{"formula": "the gas-phase reaction InF3(SMe2) → InF3 + Me2S", "xc": "ωB97M-V//PBE0-D3(BJ)", "remark": "this method missed its lab check", "ΔG_rxn at 700 K and 1 bar [kJ mol⁻¹]": 19}
{"formula": "gas-phase reaction [In(OMe)]2 → 2 In(OMe)", "xc": "ωB97M-V//PBE0-D3(BJ)", "remark": "not checked against measurements", "ΔG_rxn at 700 K and 1 bar [kJ mol⁻¹]": 35}
{"formula": "gas-phase reaction LaCp2Me → LaCp2 + Me", "xc": "ωB97M-V//PBE0-D3(BJ)", "remark": "not checked against measurements", "ΔG_rxn at 700 K and 1 bar [kJ mol⁻¹]": 168}